Simulation summary

- polar orthorhombic (Pca21) HfO2 with Y on 3.12% of the cation sites and H on 1.56% of the anion sites, stress-free, one quasi-random Hf31YO63H cell, uniform polarization reversal with oxygen crossing the cation planes, through Pbcm: r²SCAN+rVV10 (remark: not checked against measurements) switching barrier Eb 163.7 meV per formula unit, reaction energy of polarization switching, E_final − E_initial, without dopant rearrangement -0.1 meV per formula unit, spontaneous polarization Ps (half the switched charge along c) 67.4 μC/cm2
- polar orthorhombic (Pca21) Hf0.5Zr0.5O2, (011) film with εxx = εyy = 0% in the film plane, one Hf16Zr16O64 SQS supercell, homogeneous reversal via space group Pbcm, O atoms traversing the cation planes: LDA (remark: not checked against measurements) switching barrier Eb 152.7 meV per formula unit, spontaneous polarization Ps (half the switched charge along c) 66.7 μC/cm2
- wurtzite ZnO with Na on 4.17% of the cation sites and In on 4.17% of the cation sites, stress-free, one quasi-random Zn44Na2In2O48 cell, uniform polarization reversal through the layered hexagonal structure: LDA (remark: not checked against measurements) switching barrier Eb 100.3 meV per formula unit, reaction energy of polarization switching, E_final − E_initial, without dopant rearrangement 3.3 meV per formula unit, spontaneous polarization Ps (half the switched charge along c) 85.6 μC/cm2
- zinc- and silicon-codoped wurtzite GaN, with 16.7% and 16.7% of cation sites occupied, respectively, (0001) film, 0% biaxial strain, one Ga32Zn8Si8N48 SQS, lowest-barrier unconstrained switching path found, 48 f.u.: r²SCAN+rVV10 (remark: not checked against measurements) switching barrier Eb 114.7 meV per formula unit
- wurtzite AlN with Zn on 16.7% of the cation sites and Hf on 16.7% of the cation sites, (0001) film at -1% biaxial strain, one quasi-random Al32Zn8Hf8N48 cell, lowest unconstrained path found for polarization reversal in 48 formula units: LDA (remark: not checked against measurements) switching barrier Eb 80.1 meV per formula unit
- HfO2:Sn (Pca2₁, Sn on 6.25% of cation sites), biaxially strained (+2%) (111) film, single Hf30Sn2O64 SQS, coherent polarization reversal by exchange of the polar and nonpolar spacer layers: r²SCAN (remark: not checked against measurements) switching barrier Eb 23.1 meV per formula unit, reaction energy of polarization switching, E_final − E_initial, without dopant rearrangement 0.0 meV per formula unit, spontaneous polarization Ps (half the switched charge along c) 41.7 μC/cm2
- polar orthorhombic HfO2 (space group 29) with cation-site Sc at 6.25% and compensating O vacancies on 1.56% of the O sublattice, (001) film, -2% biaxial strain, Hf30Sc2O63 SQS cell, homogeneous polarization switching via the tetragonal phase: r²SCAN (remark: not checked against measurements) switching barrier Eb 68.4 meV per formula unit, reaction energy of polarization switching, E_final − E_initial, without dopant rearrangement 6.5 meV per formula unit, spontaneous polarization Ps (half the switched charge along c) 54.7 μC/cm2
- polar orthorhombic (Pca21) HfO2 with Sc on 12.5% of the cation sites and W on 6.25% of the cation sites, stress-free, one quasi-random Hf26Sc4W2O64 cell, uniform polarization reversal with the polar and spacer layers swapping roles: PBEsol (remark: not checked against measurements; another path to the same state is lower) switching barrier Eb 55.7 meV per formula unit
- calcium- and niobium-codoped wurtzite GaN, with 25% and 12.5% of cation sites occupied, respectively, zero pressure, single Ga30Ca12Nb6N48 SQS realization, lowest switching path found with all atoms free to move independently, 48 f.u.: PBEsol (remark: not checked against measurements) switching barrier Eb 49.9 meV per formula unit
- wurtzite ZnO doped with La (4.17% of cation sites), charge-compensated by cation vacancies (2.08% of cation sites), zero pressure, single Zn45La2O48 SQS realization, lowest switching path found with all atoms free to move independently, 48 f.u.: PBEsol (remark: not checked against measurements) switching barrier Eb 47.7 meV per formula unit
- ferroelectric orthorhombic (Pca2_1) ZrO2 with 3.12% uncompensated oxygen vacancies (per O site), (001) film, 0% biaxial, Zr32O62 cell, coherent reversal (tetragonal pathway): r²SCAN+rVV10 (remark: not checked against measurements) switching barrier Eb 45.4 meV per formula unit, reaction energy of polarization switching, E_final − E_initial, without dopant rearrangement 0.1 meV per formula unit, spontaneous polarization Ps (half the switched charge along c) 55.7 μC/cm2
- cation–anion codoped Pca2₁ ZrO2 (La on 6.25% of cation sites, H on 3.12% of anion sites), zero external stress, one special quasi-random Zr30La2O62H2 cell, domain-wall-free switching with interchange of the spacer and polar layers: r²SCAN+rVV10 (remark: not checked against measurements) switching barrier Eb 58.4 meV per formula unit, reaction energy of polarization switching, E_final − E_initial, without dopant rearrangement 33.5 meV per formula unit, spontaneous polarization Ps (half the switched charge along c) 49.6 μC/cm2
- polar orthorhombic ZrO2 (space group 29) with cation-site La at 6.25% and compensating O vacancies on 1.56% of the O sublattice, (001) film, 0% biaxial strain, one Zr30La2O63 SQS, lowest-barrier unconstrained switching path found, 32 f.u.: r²SCAN (remark: not checked against measurements) switching barrier Eb 24.9 meV per formula unit
- magnesium- and titanium-codoped wurtzite AlN, with 8.33% and 8.33% of cation sites occupied, respectively, (0001) layer under equibiaxial strain of -1%, one Al40Mg4Ti4N48 special quasi-random cell, domain-wall-free polarity inversion through the h-BN-like layered structure: r²SCAN (remark: not checked against measurements) switching barrier Eb 400.5 meV per formula unit, reaction energy of polarization switching, E_final − E_initial, without dopant rearrangement 5.8 meV per formula unit, spontaneous polarization Ps (half the switched charge along c) 134.0 μC/cm2
- polar orthorhombic (Pca21) ZrO2 with Sc on 3.12% of the cation sites and Cl on 1.56% of the anion sites, stress-free, one quasi-random Zr31ScO63Cl cell, lowest unconstrained path found for polarization reversal in 32 formula units: HSE06 on r²SCAN+rVV10 geometries (remark: not checked against measurements; the saddle is unconfirmed) switching barrier Eb 38.5 meV per formula unit
- polar orthorhombic (Pca21) Hf0.5Zr0.5O2 with Sn on 6.25% of the cation sites, (001) film at 0% biaxial strain, one quasi-random Hf15Zr15Sn2O64 cell, lowest unconstrained path found for polarization reversal in 32 formula units: r²SCAN (remark: not checked against measurements) switching barrier Eb 38.1 meV per formula unit
- calcium- and zirconium-codoped wurtzite GaN, with 8.33% and 8.33% of cation sites occupied, respectively, (0001) film, 0% biaxial strain, one Ga40Ca4Zr4N48 SQS, lowest-barrier unconstrained switching path found, 48 f.u.: HSE06 on r²SCAN+rVV10 geometries (remark: not checked against measurements) switching barrier Eb 86.4 meV per formula unit
- As-doped wurtzite Al0.75Sc0.25N (4.17% anion substitution), no applied stress, one quasirandom Al36Sc12N46As2 supercell, single-domain homogeneous reversal by way of the h-BN-type structure: HSE06 on r²SCAN+rVV10 geometries (remark: not checked against measurements) switching barrier Eb 206.6 meV per formula unit
- polar orthorhombic Hf0.5Zr0.5O2 (space group 29) with cation-site Sc at 12.5% and compensating O vacancies on 3.12% of the O sublattice, (111) film, 0% biaxial strain, Hf14Zr14Sc4O62 SQS cell, homogeneous polarization switching via the tetragonal phase: HSE06 on r²SCAN+rVV10 geometries (remark: not checked against measurements) switching barrier Eb 26.1 meV per formula unit
- Mg/W co-substituted Pca2₁ Hf0.5Zr0.5O2 (Mg on 6.25% of cation sites, W on 6.25% of cation sites), fully relaxed, one Hf14Zr14Mg2W2O64 SQS, uniform shift-across (SA) switching path through Pbcm, O passing through the cation planes: r²SCAN (remark: not checked against measurements) switching barrier Eb 146.6 meV per formula unit, reaction energy of polarization switching, E_final − E_initial, without dopant rearrangement 3.1 meV per formula unit, spontaneous polarization Ps (half the switched charge along c) 70.8 μC/cm2
- wurtzite-structure GaN with 16.7% of its cation sites occupied by In, (0001) layer under equibiaxial strain of -1%, one Ga40In8N48 special quasi-random cell, domain-wall-free polarity inversion through the h-BN-like layered structure: PBEsol (remark: not checked against measurements) switching barrier Eb 572.4 meV per formula unit, reaction energy of polarization switching, E_final − E_initial, without dopant rearrangement 0.1 meV per formula unit, spontaneous polarization Ps (half the switched charge along c) 132.7 μC/cm2
- magnesium- and titanium-codoped wurtzite GaN, with 8.33% and 8.33% of cation sites occupied, respectively, (0001) layer under equibiaxial strain of +2%, one Ga40Mg4Ti4N48 special quasi-random cell, domain-wall-free polarity inversion through the h-BN-like layered structure: r²SCAN (remark: not checked against measurements) switching barrier Eb 359.7 meV per formula unit, reaction energy of polarization switching, E_final − E_initial, without dopant rearrangement 3.0 meV per formula unit, spontaneous polarization Ps (half the switched charge along c) 122.8 μC/cm2
- S-substituted polar orthorhombic ZrO2 (Pca2_1) with S on 6.25% of the anion sites, uniform P → −P switching, O through the cation planes via Pbcm, unstressed Zr32O60S4 cell: r²SCAN (remark: not checked against measurements) switching barrier Eb 72.1 meV per formula unit, reaction energy of polarization switching, E_final − E_initial, without dopant rearrangement -0.2 meV per formula unit, spontaneous polarization Ps (half the switched charge along c) 53.2 μC/cm2
- Hf0.25Zr0.75O2:Si (Pca2₁, Si on 6.25% of cation sites), fully relaxed, one Zr23Hf7Si2O64 SQS, uniform shift-across (SA) switching path through Pbcm, O passing through the cation planes: HSE06 on r²SCAN+rVV10 geometries (remark: not checked against measurements; a more distorted form of the stress-free polar phase is lower) switching barrier Eb 192.9 meV per formula unit